Within HSE06 ΔSCF on r2SCAN geometries, an O atom (neighbours Ga at 1.83 Å (which has 4 O), Ga at 1.91 Å (4 O), Zn at 1.93 Å (4 O)) in amorphous Ga-Zn oxide (Ga:Zn = 2:1) (defect-free, quenched sample 2) (remark: not checked against measurements; a learned potential made the glass) is found to have an O 1s core-level shift (CLS) from the mean O binding energy in the pristine film of -0.01 eV. H2O on clean α-Al2O3(1-102) (coverage 0.82 per nm², intact) was studied in rev-vdW-DF2//r2SCAN+rVV10, where its ΔE_ads (negative means binding) equals -1.49 eV. Within ωB97X-D3(BJ), gaseous AsO2⁺ (singlet, cation of: arsenic dioxide) is found to have a stockholder (Hirshfeld) charge on As of 1.05 e and a Hirshfeld charge per O atom of -0.03 e. B2 RhY (Pm-3m, No. 221) (r2SCAN structure) was studied in LAK, where its ballistic conductance per unit area across the (001) plane equals 0.481 ×10¹⁵ S/m², its ballistic conductance per unit area across the (110) plane equals 0.516 ×10¹⁵ S/m² and its ballistic conductance per unit area across the (111) plane equals 0.532 ×10¹⁵ S/m². N-doped amorphous In-Zn-O (one N_O, In:Zn = 2:1) (at an O site originally bonded to Zn at 2.09 Å, In at 2.15 Å, In at 2.17 Å, In at 2.21 Å, Fermi level at the conduction band minimum, against ½N2 and ½O2) was studied in DFT (r2SCAN) (remark: a learned potential made the glass; not checked against measurements, and a related check on crystals missed; one site in one model; in a larger cell the conduction band may take its electrons), where its formation energy in charge state -1 equals 4.57 eV. The reaction Hf(NMe2)4 → Hf(NMe2)3* + NMe2* (Hf(NMe2)4 = tetrakis(dimethylamido)hafnium) at a full inhibitor layer of butanal (bound by butanal → C4H7O* + ½ H2; 3.8 per nm²) on bare Ru(0001) (1.57 nm² cell) was studied in optB88-vdW//r2SCAN+rVV10 (remark: not checked against measurements; the inhibitors move aside, over an unknown barrier), where its ΔE‡ relative to the separated reactants equals 1.56 eV, its reaction barrier from the adsorbed state equals 2.50 eV, its shift of the transition-state energy by the inhibitor, inhibited less uninhibited surface, each at its best site equals 4.12 eV and its final-state energy with products adsorbed, relative to reactants at infinite separation equals 0.97 eV. Within r2SCAN+rVV10, N-adsorbed Mo(110) (θ = 14.3 N/nm², initially adsorbate-free surface) (0.84 nm² cell) (remark: a rebuilt layer, which a real surface needn't reach; this method missed its lab check on level shifts) is found to have an electron work function of 4.80 eV and a work-function difference, modified minus unmodified surface of 0.14 eV. A Si atom (bonded to 4 Si at 2.35 to 2.39 Å; 2.3 Å from the defect's centre; 3.3 Å into the Si from the interface) at a Si vacancy (charge -1; spin moment 1 μB; 4.8 Å into the Si from the interface) in a stack of SiO2 on (001) silicon (model 3) was studied in PBEsol ΔSCF on HSE06 geometries (remark: atoms' shifts narrowly missed their lab check; one small model of the interface; the mean of any spin-split line; atoms move off their sites; the frozen core made Si's shifts 12% too large in test molecules), where its Si 2p binding energy minus its mean over interior atoms of the silicon without the defect equals -0.36 eV. Within hybrid DFT (HSE06), interstitial O near the a-SiO2/a-InGaZnO4 interface (1.1 Å into the amorphous InGaZnO4 from interface 2, bonded to 3 In at charge +2, bonded to 1 Ga + 2 Zn at charge -2) (remark: one site in one model; the defect moves or rebonds away from this site) is found to have a net spin polarization N↑ − N↓ in charge state +2 of 2 μB, a nearest-neighbor distance of the O atom, to In, charge state +2 of 2.068 angstrom, an IAO atomic charge of O for the defect in charge state +2 of -0.85 e and a maximum on-site spin moment from Hirshfeld partitioning, on O, charge state +2 of 0.94 μB. a 4-atom Mo cluster on α-cristobalite SiO2(101) with 4.9 Si-CH3 per nm² (lowest form found, unreacted with the surface) was studied in HSE06+D3(BJ)//r2SCAN+rVV10 (remark: the same calculation in r2SCAN+rVV10 missed its lab check), where its average binding energy per atom of the supported cluster, free-atom reference (positive = bound) equals 2.04 eV. Within PW6B95-D3(BJ)//ωB97X-D3(BJ), the ligand-exchange pathway from InF3 + Al(C2H5)3 to In(C2H5)F2 + Al(C2H5)2F in the gas phase (remark: not checked against measurements) is found to have a ΔH_rxn at 298 K of -174.8 kJ/mol. [PbCl4(H2O)]²⁻(aq) (roughly square pyramidal, singlet) was studied in ωB97M-V/SMD//B3LYP-D4 with no outer waters, where its Pb IAO atomic charge equals 0.96 e, its average IAO charge per Cl ligand equals -0.74 e, its net IAO charge on the coordinated water molecule equals 0.01 e and its net atomic charge of the most positive H from IAO population analysis equals 0.389 e.